With r2SCAN + T-matrix, we obtain for a substitutional Li atom (Li$_\text{C}$) in cubic C (#227) (charge q = 0, 2S = 3) (remark: not checked against measurements; leaves out scattering by the defect's spin or reorientation; rough, as an atom is too loosely held to be harmonic) a lowest resonant phonon-scattering frequency, sharp or broad, from the scattering phase shifts of 3.0 THz.
Calculations on a vacancy on P's site in zinc-blende GaP (F-43m) (charge +3) with PBEsol (partly with r2SCAN force constants) + T-matrix (remark: not checked against measurements; the defect's scattering is probably a little low; a charged defect's resonance can depend on the cell's size; a lower structure may have been missed; this charge state may not be the stable one) yield a lowest resonant phonon-scattering frequency, sharp or broad, from the scattering phase shifts of 2.5 THz.
Calculations on Si-site Mo (Mo$_\text{Si}$) in 3C-SiC (#216) (charge state +2) with PBEsol (partly with r2SCAN force constants) + T-matrix (remark: not checked against measurements; the defect's scattering is probably a little low; a charged defect's resonance can depend on the cell's size; from a small supercell, whose images affect the defect strongly) yield a lowest resonant phonon-scattering frequency, sharp or broad, from the scattering phase shifts of 5.4 THz.
Calculations on interstitial F in zinc-blende GaAs (F-43m) (charge -1) with r2SCAN + T-matrix (remark: not checked against measurements; the defect's scattering is probably a little low; a charged defect's resonance can depend on the cell's size) yield a lowest resonant phonon-scattering frequency, sharp or broad, from the scattering phase shifts of 1.1 THz.
With r2SCAN + T-matrix, we obtain for Na on Al's site in AlSb (F-43m) (charge -2) (remark: not checked against measurements; the defect's scattering is probably a little low; a charged defect's resonance can depend on the cell's size) a lowest resonant phonon-scattering frequency, sharp or broad, from the scattering phase shifts of 1.2 THz.
Calculations on Nb on Zn's site in wurtzite ZnO (P63mc) (charge +3) with r2SCAN + T-matrix (remark: not checked against measurements; the defect's scattering is probably a little low; a charged defect's resonance can depend on the cell's size; the change in the bonds probably reaches beyond the atoms calculated) yield a lowest resonant phonon-scattering frequency, sharp or broad, from the scattering phase shifts of 2.0 THz.
With r2SCAN + T-matrix, we obtain for a substitutional Ir atom (Ir$_\text{Si}$) in diamond cubic Si (#227) (charge state +1) (remark: not checked against measurements) a lowest resonant phonon-scattering frequency, sharp or broad, from the scattering phase shifts of 2.4 THz.
With HSE06 (partly with r2SCAN force constants) + T-matrix, we obtain for O-site As (As$_\text{O}$) in corundum (Al$_2$O$_3$) (neutral charge state with 1 unpaired electron) (remark: not checked against measurements; leaves out scattering by the defect's spin or reorientation) a lowest resonant phonon-scattering frequency, sharp or broad, from the scattering phase shifts of 3.3 THz.